diffusion of the interstitial O along the Σ7 (321)[-111] symmetric tilt grain boundary in CsCl-type RuAl | RPBE (remark: not checked against measurements) | migration barrier Em, [-111] direction: 0.91 eV | migration barrier Em, [1-45] direction: 1.50 eV | excess migration barrier over bulk for the easiest direction: -0.35 eV | migration barrier in the easiest direction minus the bulk's, plus the segregation energy: -1.39 eV